Computed values

r²SCAN on r²SCAN+rVV10 geometries run on (NH2 + H)/AlN(10-10) (one Al-NH2 bond per top Al, one N-H bond per top N), intact adsorbed Hf(NMe2)4, coverage = 1.08/nm2 finished: change in the vacuum energy level from the adsorbate-free to the adsorbate-covered surface = 0.69 eV
PBEsol on HSE06 geometries run on cubic Y2O3 (space group Ia-3), Si on Y's site next to Zr on Y's site, charge +1, spin 1/2, on the Y site with 6 O at a mean 2.28 Å and the Y site with 6 O at a mean 2.28 Å, about C1 symmetry, nucleus: Zr with 6 O at 2.05 to 2.76 Å, part of the defect and with the most spin (remark: this charge is never the stable one) finished: net spin within the atom's Voronoi cell = 0.388 electrons
r²SCAN on r²SCAN+rVV10 geometries run on 2H-MoS2 (P63/mmc) with a substitutional Br_S density of 3.7×10²⁰ cm⁻³ (1% of the S sublattice), bulk van der Waals crystal, ordered neutral dopants, lattice fixed at undoped-host r2SCAN+rVV10 values, m (Cs) site, without spin-orbit coupling (remark: not checked against measurements; another form is close in energy, and other methods may prefer it) finished: atom-projected weight of Br at the conduction band edge EC = 1.9 %, conduction-band-edge spin splitting ΔEc (minority − majority) = -0.009 eV
rev-vdW-DF2 run on PF3 adsorbed on Ni-terminated δ-Ni2Si(100) (axes b < a < c) precovered with 1.9 PF3 per nm², surface cell area 1.05 nm² (remark: this method missed its lab check on clean surfaces) finished: adsorption energy E_ads (negative = bound) = -1.62 eV, adsorption energy penalty vs. the clean surface (positive = weaker binding) = 0.01 eV
PBE0-D3(BJ)/SMD//B3LYP-D4 with no outer waters run on [Cd(C3H4N2)(H2O)5]²⁺(aq) + C3H4N2(aq) ⇌ [Cd(C3H4N2)2(H2O)4]²⁺(aq) + H2O, ligand, in any protonation state: pyrazole (remark: the same calculation in ωB97M-V/SMD missed its lab check; the method's mean absolute error on like measurements is 10.0 log units) finished: log10 K_assoc at T = 25 °C = 2.1
r²SCAN+rVV10 run on amorphous HfO2 with 6.7 OH per nm², band of the antisymmetric Hf-O stretch of OH bonded to two Hf (mixed with the bend of OH bonded to two Hf; symmetric Hf-O stretch of OH bonded to two Hf; 2 modes per cell) at the reacting site after the step O-H* + O-HfCl3* → (O)2HfCl2* + HCl (earlier: HfCl4 binds at O-H and loses Cl as HCl), 1.2 nm² cell (remark: one small patch, and a learned potential made the glass; the product may have lower forms; less sure, as it couples to atoms that were held) finished: fraction of the band's vibrational character from the assigned motion = 30 %
HSE run on C interstitial near the Al2O3/4H-SiC(0001) interface, Si-face (0001) 4H-SiC/a-Al2O3 interface 1, 1.1 Å into the Al2O3, 1 Al + 2 O bonds when charged +2, 3 Al + 1 O bonds when charged -2 (remark: one site in one model; includes a wider rearrangement of the stack; this method missed its lab check; includes rebonding) finished: optical charge-transition level from charge +1 to +2, relative to the 4H-SiC VBM = -0.20 eV, Franck-Condon shift in the final state of the +1 → +2 charge transition = 1.55 eV, ΔQ between the relaxed geometries of charge states +2 and +1 = 9.7 amu^½ Å
r²SCAN run on amorphous In-Ga-Zn oxide (In:Ga:Zn = 3:2:1), Ga atom (bonded to 5 O; 3.99 Å from the defect) at interstitial H (charge -1; as a hydroxyl; nearest metals Ga at 2.5 Å, In at 2.7 Å, In at 2.9 Å, In at 2.9 Å and In at 3.0 Å) (remark: such values missed their lab check; a learned potential made the glass; it may ionize in a larger cell; metals trap two of the electrons, and in HSE06 such forms are almost never as stable as charge +1; includes a lasting rearrangement of the glass) finished: nuclear quadrupole coupling constant C_Q of ⁷¹Ga = 17.8 MHz, EFG asymmetry parameter η = 0.64
r²SCAN run on gallium zinc oxide (amorphous, 2 Ga per 1 Zn), O atom (bonded to 2 Ga and 1 Zn; 3.05 Å from the defect) at an O vacancy (charge +2; the missing O was bonded to 2 Ga and 1 Zn; nearest metals Ga at 2.3 Å, Ga at 2.5 Å, Ga at 2.6 Å, Zn at 3.1 Å and Ga at 3.4 Å) (remark: not checked against measurements; a learned potential made the glass; without the cell's charged background, about 0.2 eV higher per unit of positive charge; with the core hole its sign may differ) finished: initial-state O 1s binding energy relative to the average for oxygen in the defect-free film = -0.20 eV, initial-state ΔBE(O 1s) vs. the same atom without the defect = -0.20 eV
optB88-vdW//rev-vdW-DF2 run on elementary step Al(CH3)3* → Al(CH3)2* + CH3* over the Al termination of Al3Ta(110) in the presence of preadsorbed bromine (7.2 atoms/nm²), surface cell area 1.4 nm² (remark: the same calculation in rev-vdW-DF2 missed its lab check on clean surfaces' barriers; the layer has a lower arrangement that the search missed; the surface itself rearranges; counts from the reactant's rearranged layer; may include a further rebuilding of the surface; it binds differently on the clean surface; the clean surface's value is doubtful) finished: change in transition-state energy from the clean surface, with both energies relative to the gas = 0.62 eV
HSE06 on r²SCAN geometries run on indium gallium oxide (amorphous, 2 In per 1 Ga), O atom (bonded to 4 In; 3.87 Å from the defect) at interstitial H (charge +1; as a hydroxyl; nearest metals In at 2.5 Å, In at 2.6 Å, In at 2.8 Å, Ga at 2.8 Å and In at 3.1 Å) (remark: such values missed their lab check; a learned potential made the glass) finished: ¹⁷O quadrupole coupling constant (C_Q) = -2.89 MHz
r²SCAN on r²SCAN+rVV10 geometries run on hydroxylated anatase TiO2(001) surface (4.7 terminal OH/nm²), intact adsorbed benzotriazole, coverage = 0.78/nm2 (remark: the real surface's full reconstruction is left out) finished: change in the vacuum energy level from the adsorbate-free to the adsorbate-covered surface = -0.78 eV
TASK on r²SCAN geometries run on fluorine-doped GeO2 in the rutile (P42/mnm) structure (F on 1.04% of O sites, 7.5×10²⁰ F atoms per cm³), neutral dopants in a periodic supercell, undoped r2SCAN lattice parameters, without SOC (remark: the same calculation in HSE06 missed its lab check) finished: increase in the optical gap ΔEg,opt (undoped host, rigid bands, equal electron density) = 0.992 eV, electron optical mass (pristine host, rigid-band model, same carrier concentration) = 0.427 m₀, rigid-band unscreened plasma energy of the pristine host at equal electron density = 1.55 eV
rev-vdW-DF2 run on adatom of nitrogen on the (10-10)-oriented ruthenium surface, nitrogen overlayer of 10.1 atoms/nm² (7 per cell), most loosely bound atom at its most stable binding site, others left adsorbed (remark: metastable, as a structure with two adatoms bonded lies lower) finished: maximum host displacement Δr_max due to all N atoms in the cell = 1.03 Å, energy cost of the host-lattice distortion caused by all N atoms in the cell together = 3.02 eV
HSE run on wurtzite GaN (space group P63mc), Fe on Ga's site next to Si on Ga's site, charge +1, spin 5/2, about C1 symmetry, nucleus: Ga with 4 N at 1.94 to 1.96 Å, 3.19 Å from the atom with the most spin (remark: the isotropic part lacks core polarization) finished: gallium-69 contact hyperfine constant = 6.47 MHz, dipolar hyperfine coupling T(⁶⁹Ga) (A∥ = A_iso + 2T) = 1.06 MHz
ωB97X-D3(BJ) run on the transition state of the gas-phase protolysis TiBr3I + HI → TiBr2I2 + HBr, singlet path finished: length of the forming H–Br bond = 1.74 Å, Mayer's bond order for the nascent hydrogen-bromine bond = 0.39
r²SCAN+rVV10 run on hydroxyl-terminated α-Al2O3(0001), 15.3 bridging OH per nm², reaction O-H* + Cu(hfac)2 → O-Cu(hfac)* + Hhfac (first ligand exchange), 1.37 nm² surface cell finished: ΔZPE_ads before reaction = -0.01 eV, ZPE(separated products) − ZPE(separated reactants) = -0.02 eV
HSE06 on r²SCAN geometries run on heavily vanadium-doped ZnO (P63mc, 6.25% of the zinc replaced, 2.6×10²¹ dopant atoms/cm³), neutral dopants in a periodic supercell, undoped r2SCAN lattice parameters, without SOC (remark: this method missed its lab check) finished: computed electron-induced band gap change in the pristine host (jellium model, equal carrier density) = -0.273 eV, increase in the optical gap ΔEg,opt (undoped host, equal electron density in jellium) = 1.819 eV, optical effective mass of the undoped host with the same number of electrons added in a jellium background = 0.531 m₀, unscreened plasma frequency of the undoped host with the same number of electrons in a jellium background = 2.62 eV
HSE run on monoclinic zirconia (space group P2_1/c), V_O-La_Zr, charge +2, spin 1/2, on the O site with 3 Zr at a mean 2.09 Å, about C1 symmetry, nucleus: Zr with 7 O at 2.04 to 2.25 Å, 2.21 Å from the atom with the most spin (remark: the isotropic part is numerically unsure by about 3 MHz; the isotropic part lacks core polarization) finished: zirconium-91 principal hyperfine coupling (smallest in magnitude) = 8.01 MHz, ⁹¹Zr hyperfine interaction tensor eigenvalue of second-largest magnitude = 8.52 MHz, ⁹¹Zr principal hyperfine coupling constant of largest magnitude = 9.95 MHz
LAK on r²SCAN geometries run on amorphous phase of In-Ga-Zn-O with 3:1:2 cation stoichiometry, Ga atom (bonded to 4 O; to 5 O without the defect; 2.37 Å from the defect) at an O vacancy (charge +2; the missing O was bonded to 1 In, 2 Ga and 1 Zn; nearest metals Zn at 2.2 Å, Ga at 2.3 Å, Ga at 2.4 Å, In at 2.5 Å and Zn at 3.4 Å) (remark: such values missed their lab check; a learned potential made the glass) finished: nuclear quadrupole coupling constant C_Q of ⁷¹Ga = -18.8 MHz
PBEsol on HSE06 geometries run on HfO2 on In3GaZn2O8 (both amorphous), O vacancy with added NH (charge +2; 0.4 Å into the amorphous In3GaZn2O8 from the interface; nearest its centre are H at 1.7 Å, N at 1.7 Å and O at 1.9 Å) in a stack (remark: atoms' shifts narrowly missed their lab check; one small model of the interface; includes a wider rearrangement of the stack; the passivant doesn't stay bonded at the defect; a lower structure may be missing) finished: initial-state shift in the 4f binding energy of one hafnium atom caused by the defect centered 2.8 Å away = 0.20 eV, initial-state shift in the 1s binding energy of one oxygen atom caused by the defect centered 3.1 Å away = 2.11 eV, initial-state shift in the 4f binding energy of one hafnium atom caused by the defect centered 3.1 Å away = 0.10 eV, initial-state shift in the 2p binding energy of one zinc atom caused by the defect centered 3.2 Å away = 0.52 eV, initial-state shift in the 1s binding energy of one oxygen atom caused by the defect centered 3.2 Å away = 0.17 eV, initial-state shift in the 1s binding energy of one oxygen atom caused by the defect centered 3.3 Å away = 0.23 eV
optB88-vdW//rev-vdW-DF2 run on Al(acac)(CH3)2* → Al(acac)(CH3)* + CH3* on Ni(111), acac: acetylacetonate (remark: the same calculation in rev-vdW-DF2 missed its lab check; DFT didn't follow the whole path) finished: saddle-point energy with respect to the gaseous reactant = -1.15 eV
rev-vdW-DF2 run on H2 on Cl-precovered Mo(321) (7.2 Cl/nm²), surface cell area 1.11 nm² (remark: a rough estimate, and no saddle) finished: molecular penetration barrier of the covering layer, gas-phase reference = 0.26 eV
B3LYP-D4/C-PCM run on second intermediate in the aqueous cleavage of the Si-N bond of Si(NH2)2F-NHSiH3 (a cluster model of silicon nitride) by HF2⁻ with NH4⁺, 3 further explicit waters, etchant at 1 mol/L, its parts already together, associative path; at this point: adduct finished: internuclear distance of the scissile Si–N bond to the leaving group = 1.703 Å
GGA-PBEsol run on orthorhombic antipolar Hf0.5Zr0.5O2 (space group No. 61, Pbca) containing cerium on 12.5% of its cation sites, εxx = εyy = 0% referred to the polar phase's (111) plane, this phase's own lowest-energy orientation, one SQS realization, Hf14Zr14Ce4O64 (remark: not checked against measurements) finished: relative energy (polar Pca2_1 film = 0) = -3.3 meV per formula unit
GGA-PBEsol run on neodymium-doped TiO2 anatase with interstitial hydrogen (1 Nd in place of Ti and 1 H_int in 16 formula units), most stable of the configurations tested, unstressed (remark: the same calculation in r2SCAN+rVV10 missed its lab check; the rutile cell is partly reconstructed; the rutile cell can't hold a distortion that may lower it; these methods wrongly put other TiO2 phases below rutile) finished: ΔE vs. rutile = -52.3 meV per formula unit
r²SCAN+rVV10 run on porous organosilicate glass (SiCOH) with two methyl groups to three Si (modelled as Si27C18O45H54), reaction Si-O + H2S → Si-SH + H-O of one molecule with one Si-O bond, at one 1.61 Å bond picked for a low transition state, with the attacked Si bonded to 4 O, and the leaving O to 2 Si at an angle of 146° to the bond (remark: this method missed its lab check on reaction energies; the glass is a bond-switching model) finished: free energy change of the reaction at 25 °C with every gaseous species at 1 bar = 1.24 eV, free energy change of the reaction at 400 °C with every gaseous species at 1 bar = 1.82 eV, free energy change of the reaction at 900 °C with every gaseous species at 1 bar = 2.54 eV
DFT-LDA run on vertically stacked bilayer of HfSSe over HfSe2 (HfSSe ordered S-Hf-Se from below) in AbC CbA stacking, stacking listed bottom to top, anions in uppercase, layers strained to a common in-plane lattice constant (remark: not checked against measurements; rough, as the gap is nearly or fully closed) finished: total energy relative to the AbC AcB stacking = 49.83 meV per unit cell, vdW gap d_vdW (atomic plane to atomic plane) = 3.436 Å, electrostatic potential difference (vacuum above minus vacuum below) = -98.4 mV
RPBE//r²SCAN+rVV10 run on Si(100)-2×1 with the dangling bond of every dimer atom saturated by one Br, etch step (*Si)2(*SiBr)SiBr + H2O(g) + H2O(g) → (*Si)2(*SiBr)Si(OH) + HBr(g) + H2O(g) (H2O replacing Br, with a second H2O as the proton's relay), 1.18 nm² surface cell (remark: r2SCAN+rVV10 missed its lab check on barriers) finished: activation energy from the adsorbed state = 1.37 eV, energy of the transition state with respect to the infinitely separated reactants = 1.23 eV, backward barrier from the surface-bound products = 1.28 eV, overall activation energy (maximum energy rise from any state to any later state, desorption included) = 1.37 eV
PBE0-D3(BJ)/SMD//B3LYP-D4 run on aqueous oxidation of the Si-C bond in Si(OH)2F-CH2SiH3, a cluster model of SiC or SiCO, by the HO2⁻ anion, 3 more waters included explicitly, 1 mol dm⁻³ etchant, oxidation proceeds stepwise (remark: this method missed its lab check) finished: maximum Gibbs energy rise from the reactants or any minimum to a later transition state at 25 °C = 113.8 kJ/mol, log10 of the Eyring rate constant per bond (s⁻¹) at 25 °C and 1 M etchant = -7.1
one-shot HSE06 on r²SCAN+rVV10 orbitals and geometries run on vacuum-separated Hf0.5Zr0.5O2 (111) slab containing 5 cation planes and constructed from the non-centrosymmetric orthorhombic structure (space group Pca2_1), 2 × (F⁻ adsorbate on the positive side, substitutional F at an O site on the negative side) per 45 Å² cell, Hf and Zr occupying alternate planes, polar along c (remark: not checked against measurements; includes the effect of the field from its faces' net charge) finished: slab excess energy over the bulk crystal and isolated HF and H2O at 0 K, divided by the combined area of both faces = 0.398 J/m2, ΔE vs. bulk m-phase (P21/c) and free HF and H2O at 0 K = 178.8 meV per cation, reaction energy ΔEr of the bare film with HF, releasing H2O, per pair of charges placed on the faces (negative if exothermic) = -2.543 eV
RPBE on rescaled rev-vdW-DF2 geometries run on outward hopping of O at the Al termination of NiAl(100), areal density 1.5 O atoms/nm², from the strongest binding site no more than 2.15 Å below the surface to the strongest one on it (remark: not checked against measurements; run without spin, though it may be magnetic) finished: overall classical barrier height (ZPE excluded) = 0.63 eV